Calculated properties

[HSE06 on r2SCAN geometries] a-In–Ga–Zn–O with cation ratio In:Ga:Zn = 4:1:1, In atom (bonded to 6 O at 2.08 to 2.46 Å), melt-quench model no. 3, without defects (remark: such values missed their lab check, which had only other elements; a learned potential made the glass): C_Q(¹¹⁵In) = -118 MHz
[r2SCAN with semicore states] InGaZnO4 in a low-density amorphous state at 4.75 g/cm³, In atom (bonded to 5 O at 2.00 to 2.31 Å), melt-quench model no. 7, without defects (remark: such values missed their lab check, which had only other elements; a learned potential made the glass): C_Q(¹¹⁵In) = 308 MHz
[rev-vdW-DF2//r2SCAN+rVV10] non-crystalline Al2O3 with 7.2 surface OH groups per square nanometer, reaction OH* + PhPO3H2 → C6H6O3P* + H2O (PhPO3H2 = phenylphosphonic acid), 1.11 nm² supercell (remark: r2SCAN+rVV10 missed its lab check on barriers; one patch of a glass that a learned potential made; the slab has a lower form): transition-state energy referenced to the reactants at infinite separation = -1.88 eV
[r²SCAN] H on O's site in a stack of amorphous HfO2 and amorphous SiO2 between TiN(001) electrodes with 1.7 more O per nm², 2.1 Å from the electrode's outer plane at interface 1 (with the amorphous HfO2), at a site bonded to 2 Hf + 1 Ti, 8.6×10¹³ per cm² (remark: one site in one model): Bader electrons gained by the electrode from the defect = 0.46, shortest bond length of the H atom, to Hf = 1.99 Å, Bader partial charge of H = -0.65 e
[HSE] Al_Ga with an additional F near the a-SiO2/a-InGaZnO4 interface, model 2, a-InGaZnO4 side of interface 1, d = 6.4 Å (remark: one site in one model; includes a wider rearrangement of the stack; its depth differs with its charge; not checked against measurements): Eb(F) at EF = midgap of a-InGaZnO4 (vs. free F atom, Eb > 0 means bound) = 2.24 eV
[DD-PBE0 + transition-state theory with r2SCAN prefactors] oxygen vacancy in amorphous In–Zn–O (In:Zn = 1:1), 162-atom supercell, sample 7 (remark: a learned potential made the glass; not checked against measurements; corrected for the glass's own relaxation): defect diffusivity at 100 °C in charge state +2, as log10(D in cm²/s) = -20.4, defect diffusivity at 200 °C in charge state +2, as log10(D in cm²/s) = -16.3, defect diffusivity at 300 °C in charge state +2, as log10(D in cm²/s) = -13.7, defect diffusivity at 400 °C in charge state +2, as log10(D in cm²/s) = -11.9
[r²SCAN] ZrO2 (polar orthorhombic Pca2₁) doped with Sc on 6.25% of the cation sublattice and charge-balanced by vacancies on 1.56% of O sites, biaxially strained (+2%) (001) film, single Zr30Sc2O63 SQS, coherent polarization reversal through the tetragonal structure (remark: not checked against measurements; the tetragonal structure is no minimum here, so the path may pass by others): ΔE between final and initial polarization states, E_final − E_initial, with dopants kept on their original sites = 5.1 meV per formula unit, spontaneous polarisation along c, taken as half the switched charge = 39.6 μC/cm2
[r²SCAN] C40 molybdenum disilicide, Ni interstitial (Ni_{i}) (remark: may be far off, from a poor partition): Bader charge of the Ni atom in charge state 0 = -2.36 e
[r2SCAN+rVV10//rev-vdW-DF2] TaI3* → TaI2* + I* on the Si-terminated TaSi2(10-12) surface (remark: this method puts whole depositions too far uphill; the surface itself rearranges): reaction energy E_rxn, non-interacting separate adsorbates = -0.10 eV
[transition-state theory on optB88-vdW//r2SCAN+rVV10] clean Ru(0001), reaction HfCp(NMe2)3 → C11H22HfN3* + H* (by C-H scission; HfCp(NMe2)3 = (cyclopentadienyl)tris(dimethylamido)hafnium) at a full inhibitor layer of HCOOH (bound by HCOOH → CHO2* + ½ H2; 7.6 per nm²), less one molecule per cell,, supercell area 1.57 nm², p_gas = 10 Pa (remark: not checked against measurements; an unconfirmed saddle; the inhibitors move aside, over an unknown barrier; with estimated vibrations): Arrhenius activation energy of the surface reaction starting from the adsorbed state at 250 °C = 0.83 eV, log10 of the surface reaction rate constant relative to the adsorbed state, k in s⁻¹, T = 250 °C = 0.3, log10 of the probability of reaction per gas-surface collision at 250 °C = -8.3
[RPBE//rev-vdW-DF2] CH3C(CH2)(CH3)NH2* → CH3C(CH)(CH3)NH2* + H* on Ir(111): activation energy from the adsorbed reactant = 0.46 eV
[r2SCAN+rVV10] β-Si3N4(0001) with 6.0 NH2/nm² and 6.0 NH/nm², band of the twist of NH2 bonded to Hf and Si (mixed with the wag of NH2 bonded to Hf and Si; the higher in wavenumber of 2 such; one mode per cell) at the reacting site after the step N-HfCl3* + NH3 → N-HfCl2(NH2)* + HCl (earlier: HfCl4 binds at N-H and loses Cl as HCl), cell area 1.5 nm² (remark: the product may have lower forms): participation of the named motion in the band = 66 %
[detailed balance with unit sticking on RPBE//rev-vdW-DF2] ScBr3 adsorbed on Al3Sc(111) exposing both Al and Sc atoms (remark: the same calculation in rev-vdW-DF2 missed its lab check on binding energies): log10 of the desorption rate constant in s⁻¹ at 200 °C = -2.5, log10 of the desorption rate constant in s⁻¹ at 300 °C = 0.9, log10 of the desorption rate constant in s⁻¹ at 400 °C = 3.3
[r2SCAN+rVV10] pristine p(2×2)-reconstructed Si(100) with buckled dimers, surface Si atom (bonded to 3 Si, and to F of the adsorbate; 0.3 Å below the adsorbate-free surface's top heavy atom; one of 3 alike) beside reacted ClF3 (split into Cl (on Si) and 3 × F (on Si)), adsorbed at a surface density of 0.85 × 10¹⁴ per cm² (remark: other products may be lower): Si-Si bond length (min) = 2.36 Å, maximum bond distance r_max(Si–Si) = 2.42 Å, surface–adsorbate Si–F bond length = 1.61 Å
[rev-vdW-DF2] CH3O surface species on a RuAl(100) slab with aluminum termination: shortest O–Al bond length between adsorbate and surface = 1.97 Å, length of the longest C-H bond within the adsorbed species = 1.11 Å, C-O bond length of the adsorbed species = 1.43 Å
[PBE0-D3(BJ)//ωB97X-D3(BJ)] gas-phase dissociative ionization e⁻ + InMe(SiH3) → In(SiH3)⁺ + CH3 + 2 e⁻ (remark: not checked against measurements): reaction threshold energy from thermochemistry at 0 K = 8.36 eV
[HSE06 on r2SCAN+rVV10 geometries] HfO2 (polar orthorhombic Pca2₁) doped with Ba on 3.12% of the cation sublattice and charge-balanced by vacancies on 1.56% of O sites, biaxially strained (-2%) (001) film, single Hf31BaO63 SQS, coherent polarization reversal through the tetragonal structure (remark: the tetragonal structure is distorted): calculated bandgap (at the transition state) = 6.0 eV
[binary-encounter-Bethe (BEB) theory on Hartree-Fock orbitals with an ωB97M-V threshold] gaseous PtF6, name: platinum hexafluoride (remark: not checked against measurements; its ionization threshold is unsure; Hartree-Fock's electronic state may differ from DFT's): total cross section for ionization by electron impact at 200 eV = 8.47 Å², total cross section for ionization by electron impact at 500 eV = 5.85 Å², total cross section for ionization by electron impact at 1000 eV = 3.80 Å²
[RPBE at r2SCAN's lattice] 4H-silicon carbide, C-vacancy pair (C_{Si}–V_{Si}), 4H polytype, charge -1, Cs symmetry, local vibrational mode: the 2nd highest of 3, in a phonon gap (remark: its lab check passed, but had no case like this; the ground state's spin is unsure): ν_harm = 698 cm⁻¹
[one-shot HSE06 on r2SCAN+rVV10 orbitals and geometries] vacuum-separated HfO2 (110) slab containing 8 cation layers and constructed from the monoclinic structure (space group P21/c), 3 HCl adsorbed on each surface per 38 Å² cell (remark: not checked against measurements; some molecules are loosely bound and turn easily; sensitive to the arrangement of H): ΔIP vs. bare film (bulk VBM reference, mean of both surfaces) = 2.60 eV
[r2SCAN+rVV10//rev-vdW-DF2] the reaction SiHI2* → SiI2* + H* on Mo(111) (remark: not checked against measurements): reaction energy E_rxn, non-interacting separate adsorbates = -0.40 eV
[DFT-LDA] polar orthorhombic (Pca21) Hf0.5Zr0.5O2 with Ce on 6.25% of the cation sites, (001) film at -3% biaxial strain, one quasi-random Hf15Zr15Ce2O64 cell, uniform polarization reversal with the polar and spacer layers swapping roles (remark: not checked against measurements): ΔEsw (switching barrier) = 39.1 meV per formula unit, ΔE between final and initial polarization states, E_final − E_initial, with dopants kept on their original sites = -0.7 meV per formula unit, spontaneous polarisation along c, taken as half the switched charge = 61.0 μC/cm2
[PBEsol on HSE06 geometries] Si(001)/SiO2/HfO2 stack, interstitial H (charge +1; 0.9 Å into the Si from the Si/SiO2 interface at the channel's upper face; nearest its centre are H at 0.0 Å, Si at 1.6 Å and Si at 1.6 Å) in a stack (remark: atoms' shifts narrowly missed their lab check; one small model of the interface): initial-state Si 2p BE shift due to the defect for the atom with the higher of 2 distinct values 3.2 Å from its center = 0.54 eV, average initial-state Si 2p BE shift due to the defect for 2 atoms 3.4 Å from its center = 0.39 eV, defect-induced initial-state O 1s core-level shift for one atom 3.5 Å from the defect center = 0.34 eV, defect-induced initial-state O 1s core-level shift for one atom 3.7 Å from the defect center = 0.26 eV, defect-induced initial-state O 1s core-level shift for one atom 3.8 Å from the defect center = 0.33 eV, defect-induced initial-state Si 2p core-level shift for one atom 3.9 Å from the defect center = 0.30 eV
[scalar-relativistic Hartree-Fock] single gas-phase pair of neutral H and Cs atoms, head-on approach along the lowest potential curve found, at the stated c.m. energy (remark: not checked against measurements): r_min(E = 1000 eV) = 0.2142 Å, r_min(E = 3000 eV) = 0.1138 Å
[G0W0 from r2SCAN + r2SCAN relaxation energies] cubic boron nitride, W interstitial (W_{i}) (remark: a lower state may be missing; not converged with the cell's size; spin-orbit coupling matters here, and is left out; less sure for a partly filled d or f shell; a charge may not be stable; the host's gap may be too narrow; not checked against measurements): charge-state transition level (0/-2) referenced to the VBM = 5.97 eV
[r2SCAN+rVV10//rev-vdW-DF2] Co(acac)2* → Co(acac)* + acac* on Co(0001), acac: acetylacetonate (remark: this method puts whole depositions too far uphill; its magnetic state may differ from rev-vdW-DF2's; may be bound too weakly, as this method favours another spin): reaction energy E_rxn, non-interacting separate adsorbates = -0.04 eV
[HSE06-D3(BJ)//r2SCAN+rVV10] YF3(010), reaction Y* + 3 F* + PMe3(g) → Y vacancy + YF3(PMe3)(g) at a top Y atom (originally bonded to 8 F), 1.66 nm² surface cell (remark: not checked against measurements): overall ΔE per removed atom = 4.70 eV
[RPBE on r2SCAN+rVV10 geometries] one silver atom on free-standing monolayer 1H-WSe2 with a vacancy of one tungsten and three of its selenium neighbours (cut from the upper face) (remark: the same calculation in r2SCAN+rVV10 missed its lab check): binding energy at the most stable site, relative to the free atom (positive = bound) = 1.60 eV, relative energy of the permeation transition state (reference: isolated atom) = -1.34 eV, energy of the lowest-energy site referenced to the adatom on the pristine sheet = -1.53 eV, energy difference between the penetration transition state and an adatom on the pristine sheet, positive if the transition state is higher = -1.27 eV
[ωB97M-V//ωB97X-D3(BJ)] the gas-phase dissociation BMe2(OSiH3) → BMe2 + SiH3O (remark: not checked against measurements): bond cleavage energy at 0 K = 6.45 eV
[DFT-LDA] Ruddlesden-Popper-type Sr4Hf3O10, stress-free, space group P21/c, the ideal Ruddlesden-Popper cell's axes a ≤ b, single domain at 0 K and fixed strain (remark: the Ruddlesden-Popper cell can't hold tilts that may lower it): static dielectric constant along a = 27.0, b-axis static dielectric constant = 27.0, static permittivity parallel to the c axis = 19.2
[HSE] O vacancy in a stack of monoclinic HfO2(010) sandwiched between Mo(110) electrodes, mixed Hf/Mo site (2 Hf, 2 Mo), 1.6 Å from the electrode's outermost plane at interface 1, 9.4×10¹³ cm⁻² (remark: one site in one model; only its sign was checked against measurements): change in electron barrier height, ΔΦB,n (positive = higher EWF) = 0.04 eV
[r2SCAN + one-dimensional multiphonon theory with HSE06 coupling] diamond-cubic germanium, substitutional Ti (Ti_{Ge}), N↑ − N↓ equivalent to 1 μB at q = -1 and 2 μB at q = -2, higher-lying local minimum at q = -1 (remark: it has rearranged away from the named sites; a lower state was found; one charge would lose its carrier to a band; the carrier changes its orbital on the way; this level is far from its measurements; from an extrapolated curve; such values missed their lab check badly, and real capture can be far faster): σn (direct multiphonon, 300 K, q = -1) = 5.1e-22 cm²